DFT results

We ran DFT-PBEsol on the (110) surface of HfCd (P4/nmm) (4.3 Å film) and found that its average nearest-neighbour interatomic distance is 2.964 angstrom, its z_max − z_min of the slab's atomic positions is 2.155 angstrom and its shortest interatomic distance d_min is 2.892 angstrom.

We ran DFT-PBEsol on the Cr2Ti3N5 (100) surface (No. 12) (17.0 Å film) and found that its average nearest-neighbour interatomic distance is 1.973 angstrom, its z_max − z_min of the slab's atomic positions is 15.93 angstrom and its shortest interatomic distance d_min is 1.768 angstrom.